Calculated properties

1. pristine β-Ga2O3(010), reaction GaCl3* + THF(g) → GaCl3(THF)* at a top Ga atom (originally bonded to 3 O), A = 1.37 nm² per surface cell: rev-vdW-DF2//r2SCAN+rVV10 (remark: not checked against measurements; a state may be metastable; the surface is metastable, as it has a lower form) ligand-uptake reaction energy -0.48 eV
2. bare Ru(0001), band of the antisymmetric C-H stretch of CH3 bonded to C (6 modes per cell) at the reacting site after the step SiH3(NiPr2) → SiH3* + NiPr2*, 1.0 nm² cell: r2SCAN+rVV10 (remark: not checked against measurements; the product may have lower forms) IIR per cell (E ⊥ surface) 13 km/mol
3. bare Cu2O(111), etch step *Cu + *OH + HCl(g) → *Cu-Cl + H2O(g) (HCl turning OH into H2O; once the site has reacted with 1 HCl), 1.24 nm² cell: r2SCAN+rVV10 (remark: other bonds change too; the surface is metastable, as it has a lower form) theoretical thin-slab band gap including surface states after the reaction step and removal of any gaseous product 0.31 eV
4. Ge(100)-(2×1), with one OH and one H on each dimer, and every OH on the same side of the row, band of the Ge-O stretch of OH bonded to Ge (3 modes per cell) at the reacting site after the step O-H* + SiMe3(NMe2) → O-SiMe3* + HNMe2, 1.3 nm² cell: rev-vdW-DF2 (remark: the product may have lower forms) ω_harm (intensity-weighted mean) 613 cm^-1
5. non-crystalline In–Ga–Zn oxide with [In]:[Ga]:[Zn] = 1:4:1, O atom (bonded to 1 In, 1 Ga and 2 Zn at 1.82 to 2.24 Å), quenched structure 6, no defects: LAK on r2SCAN geometries (remark: such values missed their lab check; a learned potential made the glass) C_Q(¹⁷O) -1.89 MHz
6. monoclinic HfO2, La dopant on a Hf site next to a W dopant on a Hf site (LaHf–WHf), charge -1, spin 1, about C1 symmetry, nucleus: Hf with 7 O at 2.04 to 2.24 Å, 3.49 Å from the atom with the most spin: DD-PBE0 on HSE06 geometries atomic spin population (Voronoi partitioning) 0.003 electrons
7. surface-fluorinated wurtzite ZnO(10-10), θ(F) = 11.9 nm⁻², ligand transfer F* + Al(CH3)2(OCH3) → OCH3* + AlF(CH3)2, which hands OCH3 to a top Zn atom (originally bonded to 4 F and 1 O), A = 1.34 nm² per surface cell: r2SCAN+rVV10 (remark: this method missed its lab check on barriers; a higher saddle may lie on the way; a lower path may exist; the surface is metastable, as it has a lower form) forward activation barrier starting from the adsorbed reactant 1.39 eV, ETS − E_separated reactants -1.09 eV
8. reactant complex of the gas-phase protolysis Pt(CH3)CpCl2 + HCl → PtCpCl3 + CH4, spin multiplicity 1: ωB97X-D3(BJ) H–C distance (bond formed in the reaction) 3.23 Å, MBO of the H–C bond that forms in the reaction 0.00
9. alpha-quartz SiO2 [P3221], C on O's site next to interstitial Li, charge -1, atom: C with 3 Si at 1.75 to 1.77 Å, part of the defect: DFT (r2SCAN) ground-state Bader charge of C -2.73 e
10. cubic AuAl2 [Fm-3m], vacancy-mediated migration of W, on the Al sublattice, in a pair with one Al vacancy: PBEsol on r2SCAN geometries magnetic moment of W at the transition state 0 μ_B
11. initially bare α-Al2O3(1-102), after replacing 4.1 O per nm² by S, reaction O(surface) + H2S(g) → S(surface) + H2O(g), 1.22 nm² cell: RPA@PBEsol//r2SCAN+rVV10 (remark: not checked against measurements) mean reaction energy between zero coverage and this coverage 0.76 eV
12. HF-exposed β-Si3N4(0001) with 6.0 OH/nm² and 6.0 NH/nm², after 1.3 HF/nm² had adsorbed, A = 1.50 nm² per surface cell: r2SCAN+rVV10 (remark: a rebuilt layer, which a real surface needn't reach; the starting surface has a lower form) ΔV_vac relative to the unmodified surface, referenced to the bulk-like potential in the slab interior -1.12 eV
13. amorphous gallium zinc oxide with an atomic Ga:Zn ratio of 1:2, O atom (of a hydroxyl; neighbours Ga at 1.92 Å (which has 4 O), Zn at 2.03 Å (4 O), Zn at 2.25 Å (5 O); H at 0.982 Å; 0.98 Å from the defect) at an O vacancy holding two H (charge +2; as one H on metal and a hydroxyl; the missing O was bonded to 4 Zn; nearest metals Zn at 1.8 Å, Zn at 1.9 Å, Zn at 2.1 Å, Zn at 2.4 Å and Zn at 3.4 Å): DFT (r2SCAN) (remark: such values missed their lab check; a learned potential made the glass) C_Q(¹⁷O) -5.56 MHz, η (EFG) 0.60
14. clean GaN(10-10) slab, surface Ga atom (bonded to 3 N, and to C of the adsorbate; 0.1 Å above the adsorbate-free surface's top heavy atom) beside intact adsorbed Pt(MeCp)Me3, coverage = 1.01/nm2: PBEsol ΔSCF on r2SCAN+rVV10 geometries (remark: its lab check passed, but had no case like this; partly dissociated, with a bond stretched by over 18%; at best metastable, as a reacted form is lower) Ga 2p3/2 relative binding energy (substrate line set to zero) -0.18 eV
15. amorphous indium zinc oxide with an atomic In:Zn ratio of 2:1, Zn atom (bonded to 5 O; to 4 O without the defect; 3.82 Å from the defect) at interstitial H (charge +1; as a hydroxyl; nearest metals In at 2.6 Å, In at 2.6 Å, In at 2.7 Å, Zn at 2.8 Å and Zn at 2.9 Å): DFT (r2SCAN) (remark: not checked against measurements; a learned potential made the glass; without the cell's charged background, about 0.2 eV higher per unit of positive charge; with the core hole its sign may differ) Zn 1s binding energy shift without final-state effects, relative to the Zn average in the defect-free film 0.55 eV, initial-state Zn 1s core-level shift (CLS) from the same atom's binding energy in the pristine structure -0.08 eV
16. interfacial N dangling bond backed by three Ga, with F added, in SiO2 on the polar faces of Al0.25Ga0.75N, distance from interface 2 1.1 Å, within Al0.25Ga0.75N, (000-1) N-face in contact with SiO2: hybrid DFT (HSE06) (remark: one site in one model; the site was built around H, so may be tight; a lower structure may be missing; the passivant doesn't stay bonded at the defect; the defect moves or rebonds away from this site; not checked against measurements) E_bind(F) w.r.t. F_i 4.8 Å into Al0.25Ga0.75N, positive if bound, EF = E_midgap of Al0.25Ga0.75N 1.09 eV, fluorine binding energy (> 0 if bound) relative to the interstitial 4.8 Å within Al0.25Ga0.75N, EF at the CBM of Al0.25Ga0.75N 0.65 eV